Task: estimate the r2SCAN meta-GGA result for Cr<sub>4</sub>InNiSe<sub>8</sub> (F-43m).
Answer: D(E) averaged from about 0.4 eV below to about 0.4 eV above E<sub>F</sub> 0.173 states/eV per atom, spin polarization ratio near the Fermi energy -41.65 % and maximum site-projected spin moment 3.066 μ_B

Task: estimate the DFT (PBEsol) result for neutral Nb<sub>Zr</sub> (site 1 of 3) in C<sub>2</sub>N<sub>4</sub>Nb<sub>3</sub>Zr<sub>3</sub> (P4mm) (48-atom supercell).
Answer: D(E) averaged from about 0.4 eV below to about 0.4 eV above E<sub>F</sub> 0.371 states/eV per atom

Q: What does HSE06 hybrid DFT give for N substituting for O (6-fold site) in Na4NpO5 (I4/m) (1 in 15)?
A: The calculated gap between the highest occupied and lowest unoccupied levels is 0.179 eV, the total spin magnetic moment of the cell is 2 μ_B and the maximum site-projected spin moment is 0.983 μ_B.

Task: estimate the HSE06 hybrid DFT result for CuInMn<sub>2</sub>Se<sub>4</sub> (I-42m).
Answer: calculated largest spacing between adjacent energy levels near the Fermi level 1.969 eV, calculated gap between the highest occupied and lowest unoccupied levels 1.969 eV and maximum site-projected spin moment 4.386 μ_B

Task: estimate the r2SCAN+rVV10 result for LaSeSrTe (R3m).
Answer: ΔH<sub>f</sub> -2.1 eV/atom

Q: What does r2SCAN+rVV10 give for S<sub>8</sub>Si<sub>3</sub>Zr (P-3m1)?
A: The mean atomic volume is 20 A^3/atom.

Task: estimate the r2SCAN+rVV10 result for TaMo3Se6Te2 (Cm).
Answer: cell parameter a 27.26 Å, cell length b 3.402 Å and length of lattice vector c 5.893 Å

Task: estimate the HSE06 hybrid DFT result for the (11-20) surface plane of AlCNbZr (P-6m2) (t<sub>film</sub> = 6.3 Å).
Answer: workfunction 3.0 eV

Task: estimate the DFT (PBEsol) result for Ca<sub>Na</sub> (site 1 of 2) in AgCl<sub>6</sub>Na<sub>2</sub>Pb (R3) (site fraction 1/8).
Answer: D(E) averaged from about 0.4 eV below to about 0.4 eV above E<sub>F</sub> 0.292 states/eV per atom

Q: What does DFT-LDA give for Se<sub>2</sub>TaTe<sub>2</sub>Zr (P-3m1)?
A: The D(E) averaged from about 0.4 eV below to about 0.4 eV above E<sub>F</sub> is 0.421 states/eV per atom.

Task: estimate the DFT-LDA result for GaSb (P4<sub>2</sub>/mnm).
Answer: calculated gap between the highest occupied and lowest unoccupied levels 0.000 eV

Task: estimate the DFT (PBEsol) result for Na<sub>6</sub>P<sub>2</sub>SbSe<sub>7</sub> (Cm) (intermediate pair).
Answer: total spin magnetic moment of the cell 2 μ_B, maximum site-projected spin moment 0.259 μ_B and pair association energy (negative favors association) -0.095 eV

Task: estimate the BEEF-vdW result for neutral Au<sub>Nb</sub> in AuNbZr<sub>2</sub> (P4/mmm) (32-atom supercell).
Answer: D(E) averaged from about 0.4 eV below to about 0.4 eV above E<sub>F</sub> 1.063 states/eV per atom

Task: estimate the PBEsol+DMFT result for a neutral Ni vacancy (site 2 of 5) in Co3Ni5 (Pmm2) (32-atom cell).
Answer: largest screened d-shell local moment in the paramagnetic phase 1.012 μ_B and largest instantaneous d-shell magnetic moment 1.675 μ_B

Task: estimate the DFT (PBEsol) result for MoNi<sub>2</sub> (Cmcm).
Answer: incompressibility 261 GPa

Task: estimate the HSE06 hybrid DFT result for Sb substituting for Ta in TaMoSi2C4 (P3m1) (1 in 4).
Answer: D(E) averaged from about 0.4 eV below to about 0.4 eV above E<sub>F</sub> 0.237 states/eV per atom

Task: estimate the DFT (PBEsol) result for Sr<sub>Np</sub> in Al<sub>2</sub>Np (Fd-3m) (25% Sr-doped).
Answer: cell parameter a 7.790 Å, doped-site bond distance d<sub>avg</sub>, averaged over the 16 nearest neighbours 3.305 Å and lattice volume change on a per-atom basis 5.446 %

Q: What does r2SCAN meta-GGA give for a neutral Ni-on-Al antisite in LaNi2Al3 (P6/mmm) (36-atom cell)?
A: The mean radial displacement of the defect's first coordination shell (positive outward) is -0.045 Å and the displacement d<sub>max</sub> of the most displaced host atom is 0.098 Å.

Q: What does r2SCAN meta-GGA give for neutral V<sub>Nb</sub> in AuNb<sub>6</sub>Ni (Pm-3) (32 atoms per supercell, pure elements as reference)?
A: The formation energy is 2.2 eV.

Task: estimate the r2SCAN+rVV10 result for Hg<sub>Al</sub> in AlNb<sub>2</sub>Ru<sub>4</sub>Ti (R-3m) (site fraction 1/4).
Answer: substitution energy E<sub>sub</sub> 2.4 eV

Q: What does HSEsol give for a (11-20) film of Rb3HCl2 (about 9 Å thick ({110} on the underlying cubic axes))?
A: The E<sub>vac</sub> − E<sub>CBM</sub> is 0.8 eV.

Q: What does vdW-DF-C09 give for a neutral Zr vacancy in Sc3ZrSn2 (P-4m2) (24-atom cell, from the pure elements) (remark: doubtful: it includes the strain energy of another functional's geometry)?
A: The formation energy is 1.9 eV.

Task: estimate the HSE06 hybrid DFT result for IrNi (I4<sub>1</sub>/amd) (remark: doubtful: it includes the strain energy of another functional's geometry).
Answer: ΔH<sub>f</sub> 0.1 eV/atom

Q: What does r2SCAN+D3(BJ) give for a neutral Se vacancy (site 1 of 4) in TiSn2TaSe8 (C2/m) (24-atom cell)?
A: The mean radial displacement of the defect's first coordination shell (positive outward) is -0.016 Å and the displacement d<sub>max</sub> of the most displaced host atom is 0.589 Å.

Q: What does r2SCAN meta-GGA give for neutral V<sub>In</sub> (site 1 of 2) in CsF<sub>3</sub>In (R-3) (30-atom supercell)?
A: The mean radial displacement of the defect's first coordination shell (positive outward) is 0.699 Å and the displacement d<sub>max</sub> of the most displaced host atom is 0.734 Å.

Q: What does rev-vdW-DF2 give for β-Nb2C (P-31m)?
A: The D(E) averaged from about 0.2 eV below to about 0.2 eV above E<sub>F</sub> is 0.469 states/eV per atom.

Q: What does r2SCAN meta-GGA give for Ru<sub>2</sub>Ta (I4<sub>1</sub>/amd)?
A: The cell parameter a is 3.851 Å, the length of lattice vector c is 24.20 Å, the density ρ is 14.18 g/cc, the mean nearest-neighbor separation is 2.686 Å and the shortest interatomic distance is 2.666 Å.

Q: What does DFT (PBEsol) give for Cd<sub>Cu</sub> in CuHfMgNi (F-43m) (site fraction 1/8)?
A: The substitution energy E<sub>sub</sub> is 0.6 eV.

Q: What does rMS-RPBEl give for neutral Ir<sub>i</sub> in BaIn<sub>2</sub>IrPd (P4/nmm) (30 atoms per supercell, pure elements as reference) (remark: doubtful: it includes the strain energy of another functional's geometry)?
A: The formation energy is 1.2 eV.

Q: What does DFT (PBEsol) give for Bi<sub>Te</sub> (site 2 of 3) in SeTe<sub>2</sub>Zn<sub>3</sub> (Pmm2) (site fraction 1/8)?
A: The substitution energy E<sub>sub</sub> is 1.8 eV.

Q: What does DFT (PBEsol) give for S<sub>F</sub> in BaBiFMg (P4/nmm) (site fraction 1/8)?
A: The maximum site-projected spin moment is 0.088 μ_B.

Q: What does DFT-LDA give for As<sub>2</sub>BGa<sub>2</sub>Sb (Imm2)?
A: The calculated E<sub>g</sub> (direct) is 0.938 eV.